First-principles data

crystal	space group	system	functional	remark	result
PtBa4P	P2/m, monoclinic	(010)-plane biaxial strain: +0.5%	MACE-MPA-0 (machine-learned potential)	-	lowest q = 0 optical phonon frequency ν_opt (minus sign if imaginary) 44.04 cm⁻¹
Co2AgAl	P3m1	+2% uniaxial strain along [1-100]	r2SCAN+rVV10	-	magnetization M 0.91 μ_B/atom
PdCs2Br3Cl	Amm2, orthorhombic	-	GGA-PBEsol	without LO-TO splitting	highest phonon wavenumber at q = 0 (without LO–TO splitting) 304 cm⁻¹
MoTaN2	Pmn21, orthorhombic	-	HSE	-	mean density of states in a window of roughly ±0.2 eV centred on E_F 0.328 states/eV per atom
Cd4Hg2S3Te3	Cm	-	HISS	-	hole eff. mass (directional harmonic avg.) 0.270 m0
OsLaSi3	I4mm, tetragonal	(001)-plane biaxial strain: -1%	PET-OMat-S (machine-learned potential)	without LO-TO splitting	highest phonon wavenumber at q = 0 (without LO–TO splitting) 393 cm⁻¹
Pb3SnSeTe3	P4/mmm	+3% biaxial strain in the (001) plane	r²SCAN	-	lowest q = 0 optical phonon frequency ν_opt (minus sign if imaginary) -71.10 cm⁻¹
ZnHfN2	P3m1	+4.5% uniaxial strain along [0001], other dimensions held	DD-r2SCANH	-	computed lowest direct bandgap 3.366 eV
SrBaCl4	P4/mmm, tetragonal	-	PET-MAD-S 1.6 (machine-learned potential)	-	SrCl2–BaCl2 mixing energy (Fm-3m endmembers as reference) 6.510 meV atom⁻¹
MnFeInGa	Pmmm	-2% biaxial strain in the (010) plane	GGA-PBEsol	-	V/N 14.0 A^3/atom
Y4AsP2Se	P2/m	-	HSE	-	Debye temperature from elastic constants 399.6 K
AuMoTi2	Fm-3m, cubic	-	LDA	-	V/N 15.2 A^3/atom